* Sr3Mg2Cu2As4 [P-3m1], In substituting for Mg, 1 in 8: PET-OMat-S (machine-learned potential) substitution energy 1.31 eV